Calculated properties

## a free-standing (101) film of 8 cation layers cut from polar orthorhombic (Pca21) HfO2, polar axis c, with 3 HF taken up on each face per 36 Å² cell
one-shot HSE06 on r²SCAN+rVV10 orbitals and geometries results
remark: not checked against measurements
energy of the crystal that it was cut from relative to the bulk monoclinic (P21/c) phase: 71.9 meV per cation

## isolated Ru atom dissolved in sp²-bonded a-BN, energetically preferred site of each cell, arithmetic mean over cells
HSE06 on r²SCAN geometries results
remark: not checked against measurements; the glass is a bond-switching model
transition level above valence band (0/-1): 2.39 eV

## Si(100)-2×1:H, with a single H on every dimer atom, reaction Si-H* + Ru(dmbd)(CO)3 → Si-Ru(CO)3(dmbd·H)* (Ru(dmbd)(CO)3 = tricarbonyl(2,3-dimethylbutadiene)ruthenium), cell footprint 1.18 nm²
rev-vdW-DF2//r²SCAN+rVV10 results
remark: r2SCAN+rVV10 missed its lab check on barriers; the saddle may be that of another motion
activation barrier (from the adsorbed state): 1.42 eV
transition-state energy (relative to the separated reactants): 0.91 eV

## Mo [Im-3m], Hf_Mo at the 71° mixed 1/2⟨111⟩ dislocation, b = 1/2⟨111⟩, ξ ∥ ⟨111⟩, (110) glide plane, defect repeated periodically every 8.1 Å along the line
DFT-PBEsol results
remark: the same calculation in r2SCAN missed its lab check in other metals
binding energy to the dislocation (positive if they attract): 0.59 eV

## ZrO2 in the polar orthorhombic Pca2_1 structure with Al replacing 12.5% and Ti replacing 6.25% of the cations, charge-balanced by vacancies on 3.12% of the O sites, no applied stress, Zr26Al4Ti2O62 quasirandom supercell (one configuration), homogeneous reversal via polar-spacer layer interchange
r²SCAN+rVV10 results
remark: not checked against measurements
switching barrier: 20.9 meV per formula unit
energy of the reversed state relative to the start, with the dopants left in place: 1.2 meV per formula unit
spontaneous polarization (half the charge switched along c): 39.5 μC/cm²

## 3R-MoS2, Ru interstitial
r²SCAN+rVV10 with HSE06 band edges results
remark: a lower state may be missing; less sure for a partly filled d or f shell; a charge may not be stable
transition level above valence band (+2/+1): 0.39 eV
transition level below conduction band (+2/+1): 1.04 eV
transition level above valence band (+1/0): 0.60 eV
transition level below conduction band (+1/0): 0.83 eV
transition level above valence band (0/-1): 1.14 eV
transition level below conduction band (0/-1): 0.29 eV

## gas-phase reaction GeCl3(OEt) → GeCl3 + OEt
a collision-limit estimate on r²SCAN-D4//PBE0-D3(BJ) results
remark: not checked against measurements
log10 of an upper bound on the high-pressure rate constant in s⁻¹ (200 °C): -16.1
log10 of an upper bound on the high-pressure rate constant in s⁻¹ (300 °C): -9.8
log10 of an upper bound on the high-pressure rate constant in s⁻¹ (400 °C): -5.4

## OH-terminated amorphous Al2O3 (7.2 OH nm⁻²), reaction O-H* + MoO2Cl2 → O-MoO2Cl* + HCl at a full inhibitor layer of trichloro(propyl)silane (bound by Si(nPr)Cl3 + H* → SiC3H7Cl2* + HCl; 2.7 per nm²), less one molecule per cell,, supercell area 1.11 nm², p_gas = 10 Pa
transition-state theory on HSE06-D3(BJ)//r²SCAN+rVV10 results
remark: not checked against measurements; a higher saddle may lie on the way; one patch of a glass that a learned potential made; the slab has a lower form; with estimated vibrations
Arrhenius activation energy of the reaction from the adsorbed state (400 °C): 0.80 eV
log10 of the rate constant of the reaction from the adsorbed state in s⁻¹ (400 °C): 7.2
log10 of the reverse rate constant in s⁻¹ (400 °C): 8.3
log10 of the reaction probability per collision (400 °C): -1.5